First-principles data

r²SCAN+rVV10 predicts that RbAlS3 (Cc) has a m_e* at 13° from the ab-plane normal of 1.7 m_e, an electron m* (∥ b) of 2.7 m_e and an effective mass m_n* for electrons 13° away from the a axis of 2.9 m_e.
r²SCAN+rVV10 predicts that C17H17BrO3 (No. 2) has a [110]-direction electron mass of 2.4 m_e and a m_e* at 6° from [1−10] of 19 m_e.
r2SCAN predicts that Rb2KTcO4 (No. 82) has an in-plane (ab) electron effective mass of 1.8 m_e and an electron effective mass m_e* along the c direction of 3.0 m_e.
r²SCAN+U gives EuFeP2O7 (P-1) an effective mass m_n* for electrons 12° away from the a axis of 7.8 m_e and a m_e* at 18° from the ab-plane normal of 30 m_e.
r²SCAN+rVV10 predicts that C5H9NO5Rh (No. 2) has an electron effective mass m* along a direction tilted 13° from the reciprocal axis a* of 8.1 m_e and an electron effective mass m_e* (6° off the b-axis) of 31 m_e.
r²SCAN+rVV10 predicts that Rb2H2Se (No. 15) has an electron m* (∥ b) of 0.60 m_e, a m_e* at 5° from [101] of 0.66 m_e and a m_e* at 6° from [10−1] of 0.89 m_e.
r²SCAN+rVV10 predicts that SrSnS2 (No. 26) has an electron m* (∥ b) of 0.18 m_e, a m_e*[100] of 0.19 m_e and an electron effective mass m_e* along the c direction of 0.47 m_e.
r²SCAN+rVV10 gives C7H7Cl2NO2S (No. 2) a m_e*[100] of 2.0 m_e and a m_e* at 4° from the ab-plane normal of 29 m_e.
r2SCAN predicts that ordered Cu2Cd0.5Zn0.5SnS4 (No. 111) has an in-plane (ab) electron effective mass of 0.12 m_e and an electron effective mass m_e* along the c direction of 0.11 m_e.
r2SCAN predicts that Li3TaO4 (No. 139) has an in-plane (ab) electron effective mass of 0.35 m_e and an electron effective mass m_e* along the c direction of 28 m_e.
r²SCAN+rVV10 predicts that InSb3S6 (No. 36) has a m_e*[100] of 0.37 m_e, an electron effective mass m_e* along the c direction of 0.77 m_e and an electron m* (∥ b) of 3.4 m_e.
r²SCAN+rVV10 gives Pb2PtBr8 (No. 12) an electron m* (∥ b) of 0.57 m_e and an electron effective mass m_e* along the c direction of 1.8 m_e.
r2SCAN predicts that Rb2AgBrF3 (Amm2) has an electron m* (∥ b) of 8.2 m_e and an electron effective mass m_e* along the c direction of 8.7 m_e.
r2SCAN predicts that Ba3GeO5 (No. 160) has an in-plane (ab) electron effective mass of 0.46 m_e and an electron effective mass m_e* along the c direction of 0.48 m_e.
r²SCAN+rVV10 gives C14H11ErN2O11 (No. 2) a m_e* at 22° from [01−1] of 3.2 m_e, a m_e* at 21° from [111] of 7.4 m_e and an electron effective mass m* along a direction tilted 22° from the reciprocal axis a* of 11 m_e.
r2SCAN predicts that VAsO4 (No. 52) has an electron m* (∥ b) of 2.2 m_e, an electron effective mass m_e* along the c direction of 2.7 m_e and a m_e*[100] of 2.9 m_e.